First-principles data

Ga1 Ir1 Ru1 V1 (space group F-43m, #216), (110) surface, 8.5 Å thick layer / GGA-PBEsol / workfunction: 4.70 eV